Computed values

[rev-vdW-DF2] H-capped (001) face of silicon with 2×1 periodicity, band of the wag of BH2 bonded to two Si (mixed with the antisymmetric Si-B stretch of BH2 bonded to two Si; bend of SiH bonded to B and two Si; one mode per cell) at the reacting site after the step BH3(g) + H* → BH2* + H2(g) (at a surface Si atom), slab model with a cell area of 2.4 nm² (remark: the product may have lower forms): ν̃_harm = 750 cm⁻¹